First-principles data

According to GGA-PBEsol, polar orthorhombic (Pca21) ZrO<sub>2</sub> with Y on 6.25% of the cation sites and Nb on 6.25% of the cation sites ((001) film at 0% biaxial strain, one quasi-random Zr28Y2Nb2O64 cell, uniform polarization reversal through the tetragonal structure) (remark: not checked against measurements) has an energy barrier for polarization reversal of 32.7 meV per formula unit, an energy of the switched state relative to the initial state, with the dopant sites unchanged of -3.1 meV per formula unit and a half of the polarisation reversal 2P_s along the c-axis of 53.7 μC cm⁻².

At the GGA-PBEsol level, polar orthorhombic (Pca21) Hf0.5Zr0.5O2 ((001) film at -3% biaxial strain, one quasi-random Hf16Zr16O64 cell, uniform polarization reversal with oxygen crossing the cation planes, through Pbcm) (remark: not checked against measurements) shows an energy barrier for polarization reversal of 110.4 meV per formula unit and a half of the polarisation reversal 2P_s along the c-axis of 65.1 μC cm⁻².

At the r2SCAN+rVV10 level, polar o-HfO<sub>2</sub> with 12.5% of the cations replaced by B and 3.12% of the O sites left vacant as compensation (stress-free, one quasi-random Hf28B4O62 cell, lowest unconstrained path found for polarization reversal in 32 formula units) (remark: not checked against measurements; the saddle is unconfirmed) shows an energy barrier for polarization reversal of 49.2 meV per formula unit.

According to GGA-PBEsol, polar orthorhombic Hf<sub>0.5</sub>Zr<sub>0.5</sub>O<sub>2</sub> containing Si on 6.25% of cation sites and uncompensated V_O on 3.12% of O sites (stress-free, one quasi-random Hf15Zr15Si2O62 cell, uniform polarization reversal with oxygen crossing the cation planes, through Pbcm) (remark: not checked against measurements; the polar phase is strongly distorted) has an energy barrier for polarization reversal of 184.2 meV per formula unit, an energy of the switched state relative to the initial state, with the dopant sites unchanged of 30.3 meV per formula unit and a half of the polarisation reversal 2P_s along the c-axis of 77.2 μC cm⁻².

At the DFT-LDA level, polar o-ZrO<sub>2</sub> with 6.25% of the cations replaced by Ce ((111) film at 0% biaxial strain, one quasi-random Zr30Ce2O64 cell, lowest unconstrained path found for polarization reversal in 32 formula units) (remark: not checked against measurements) shows an energy barrier for polarization reversal of 25.3 meV per formula unit.

According to GGA-PBEsol, GaN (wurtzite), Ca content 25% and Hf content 25% of cation sites (stress-free, one quasi-random Ga24Ca12Hf12N48 cell, uniform polarization reversal through the layered hexagonal structure) (remark: not checked against measurements) has an energy barrier for polarization reversal of 112.7 meV per formula unit, an energy of the switched state relative to the initial state, with the dopant sites unchanged of -4.8 meV per formula unit and a half of the polarisation reversal 2P_s along the c-axis of 99.5 μC cm⁻².

According to GGA-PBEsol, polar orthorhombic (Pca21) ZrO<sub>2</sub> with Gd on 6.25% of the cation sites and Ta on 6.25% of the cation sites (stress-free, one quasi-random Zr28Gd2Ta2O64 cell, uniform polarization reversal through the tetragonal structure) (remark: not checked against measurements; probably an upper bound) has an energy barrier for polarization reversal of 35.0 meV per formula unit.

At the HSE06 on r2SCAN+rVV10 geometries level, wurtzite GaN with Sr on 25% of the cation sites and Sn on 25% of the cation sites (stress-free, one quasi-random Ga24Sr12Sn12N48 cell, lowest unconstrained path found for polarization reversal in 48 formula units) (remark: not checked against measurements; a structure has almost no gap, so the k-mesh may be too coarse) shows an energy barrier for polarization reversal of 35.0 meV per formula unit.

At the GGA-PBEsol level, polar o-ZrO<sub>2</sub> with 6.25% of the cations replaced by Er and 1.56% of the O sites left vacant as compensation (stress-free, one quasi-random Zr30Er2O63 cell, uniform polarization reversal with the polar and spacer layers swapping roles) (remark: not checked against measurements) shows an energy barrier for polarization reversal of 32.8 meV per formula unit, an energy of the switched state relative to the initial state, with the dopant sites unchanged of 15.6 meV per formula unit and a half of the polarisation reversal 2P_s along the c-axis of 48.5 μC cm⁻².

According to HSE06 on r2SCAN+rVV10 geometries, polar o-Hf<sub>0.5</sub>Zr<sub>0.5</sub>O<sub>2</sub> with 3.12% of the cations replaced by Ca and 1.56% of the O sites left vacant as compensation ((111) film at -2% biaxial strain, one quasi-random Zr16Hf15CaO63 cell, uniform polarization reversal with the polar and spacer layers swapping roles) (remark: not checked against measurements) has an energy barrier for polarization reversal of 38.4 meV per formula unit.

According to r²SCAN, Zr-doped wurtzite GaN with Zr on 12.5% of cation sites and charge-compensating vacancies on 4.17% of cation sites (stress-free, one quasi-random Ga40Zr6N48 cell, lowest unconstrained path found for polarization reversal in 48 formula units) (remark: not checked against measurements) has an energy barrier for polarization reversal of 82.4 meV per formula unit.

At the HSE06 on r2SCAN+rVV10 geometries level, polar orthorhombic (Pca21) Hf0.5Zr0.5O2 with Gd on 3.12% of the cation sites, Sc on 3.12% of the cation sites and compensating vacancies on 1.56% of the O sites (stress-free, one quasi-random Hf15Zr15GdScO63 cell, uniform polarization reversal with the polar and spacer layers swapping roles) (remark: not checked against measurements; the band's highest image may be no saddle; may be too low, as this method's own top may lie elsewhere; another path to the same state is lower) shows an energy barrier for polarization reversal of 48.7 meV per formula unit.

According to HSE06 on r2SCAN+rVV10 geometries, wz-AlN with a cation-site Sc concentration of 50% ((0001) film at -3% biaxial strain, one quasi-random Al24Sc24N48 cell, uniform polarization reversal through the layered hexagonal structure) (remark: not checked against measurements) has an energy barrier for polarization reversal of 250.3 meV per formula unit.

According to r2SCAN+rVV10, wurtzite AlN with B on 16.7% of the cation sites ((0001) film at -1% biaxial strain, one quasi-random Al40B8N48 cell, lowest unconstrained path found for polarization reversal in 48 formula units) (remark: not checked against measurements) has an energy barrier for polarization reversal of 84.2 meV per formula unit.

At the r²SCAN level, polar orthorhombic (Pca21) ZrO2 with Gd on 6.25% of the cation sites and compensating vacancies on 1.56% of the O sites ((001) film at -2% biaxial strain, one quasi-random Zr30Gd2O63 cell, uniform polarization reversal with the polar and spacer layers swapping roles) (remark: not checked against measurements) shows an energy barrier for polarization reversal of 25.6 meV per formula unit, an energy of the switched state relative to the initial state, with the dopant sites unchanged of 12.9 meV per formula unit and a half of the polarisation reversal 2P_s along the c-axis of 51.4 μC cm⁻².

At the r²SCAN level, wz-GaN with a cation-site In concentration of 41.7% (stress-free, one quasi-random Ga28In20N48 cell, uniform polarization reversal through the layered hexagonal structure) (remark: not checked against measurements) shows an energy barrier for polarization reversal of 404.2 meV per formula unit, an energy of the switched state relative to the initial state, with the dopant sites unchanged of -0.4 meV per formula unit and a half of the polarisation reversal 2P_s along the c-axis of 121.1 μC cm⁻².

At the r²SCAN level, polar o-ZrO<sub>2</sub> with 18.8% of the cations replaced by Sn (stress-free, one quasi-random Zr26Sn6O64 cell, uniform polarization reversal with the polar and spacer layers swapping roles) (remark: not checked against measurements) shows an energy barrier for polarization reversal of 14.4 meV per formula unit, an energy of the switched state relative to the initial state, with the dopant sites unchanged of -6.4 meV per formula unit and a half of the polarisation reversal 2P_s along the c-axis of 37.9 μC cm⁻².

At the r2SCAN+rVV10 level, polar orthorhombic Hf<sub>0.5</sub>Zr<sub>0.5</sub>O<sub>2</sub> containing Ge on 3.12% of cation sites and uncompensated V_O on 3.12% of O sites (stress-free, one quasi-random Zr16Hf15GeO62 cell, uniform polarization reversal through the tetragonal structure) (remark: not checked against measurements) shows an energy barrier for polarization reversal of 45.1 meV per formula unit, an energy of the switched state relative to the initial state, with the dopant sites unchanged of 29.3 meV per formula unit and a half of the polarisation reversal 2P_s along the c-axis of 47.9 μC cm⁻².

At the r2SCAN+rVV10 level, polar o-Hf<sub>0.5</sub>Zr<sub>0.5</sub>O<sub>2</sub> with 6.25% of the cations replaced by Er and 1.56% of the O sites left vacant as compensation (stress-free, one quasi-random Hf15Zr15Er2O63 cell, lowest unconstrained path found for polarization reversal in 32 formula units) (remark: not checked against measurements) shows an energy barrier for polarization reversal of 40.7 meV per formula unit.

According to GGA-PBEsol, Ta,N-codoped polar orthorhombic HfO<sub>2</sub> (Pca2₁) with Ta on 6.25% of cation sites and N on 3.12% of anion sites (stress-free, one quasi-random Hf30Ta2O62N2 cell, uniform polarization reversal with oxygen crossing the cation planes, through Pbcm) (remark: not checked against measurements) has an energy barrier for polarization reversal of 166.2 meV per formula unit, an energy of the switched state relative to the initial state, with the dopant sites unchanged of 4.4 meV per formula unit and a half of the polarisation reversal 2P_s along the c-axis of 67.6 μC cm⁻².

According to GGA-PBEsol, polar o-HfO<sub>2</sub> with 12.5% of the cations replaced by Sm and 3.12% of the O sites left vacant as compensation (stress-free, one quasi-random Hf28Sm4O62 cell, uniform polarization reversal with oxygen crossing the cation planes, through Pbcm) (remark: not checked against measurements) has an energy barrier for polarization reversal of 172.8 meV per formula unit, an energy of the switched state relative to the initial state, with the dopant sites unchanged of 26.2 meV per formula unit and a half of the polarisation reversal 2P_s along the c-axis of 69.1 μC cm⁻².

At the r²SCAN level, polar orthorhombic (Pca21) HfO2 with uncompensated vacancies on 1.56% of the O sites ((001) film at -2% biaxial strain, Hf32O63 cell, uniform polarization reversal with oxygen crossing the cation planes, through Pbcm) (remark: not checked against measurements) shows an energy barrier for polarization reversal of 150.8 meV per formula unit, an energy of the switched state relative to the initial state, with the dopant sites unchanged of 0.0 meV per formula unit and a half of the polarisation reversal 2P_s along the c-axis of 67.5 μC cm⁻².

At the GGA-PBEsol level, polar orthorhombic (Pca21) Hf<sub>0.5</sub>Zr<sub>0.5</sub>O<sub>2</sub> with Sc on 3.12% of the cation sites and Ta on 3.12% of the cation sites (stress-free, one quasi-random Hf15Zr15ScTaO64 cell, uniform polarization reversal with oxygen crossing the cation planes, through Pbcm) (remark: not checked against measurements) shows an energy barrier for polarization reversal of 151.8 meV per formula unit, an energy of the switched state relative to the initial state, with the dopant sites unchanged of 0.3 meV per formula unit and a half of the polarisation reversal 2P_s along the c-axis of 67.3 μC cm⁻².

According to r2SCAN+rVV10, polar orthorhombic (Pca21) Hf0.5Zr0.5O2 with Ni on 9.38% of the cation sites and compensating vacancies on 4.69% of the O sites (stress-free, one quasi-random Zr15Hf14Ni3O61 cell, uniform polarization reversal through the tetragonal structure) (remark: not checked against measurements) has an energy barrier for polarization reversal of 34.1 meV per formula unit, an energy of the switched state relative to the initial state, with the dopant sites unchanged of 29.6 meV per formula unit and a half of the polarisation reversal 2P_s along the c-axis of 42.8 μC cm⁻².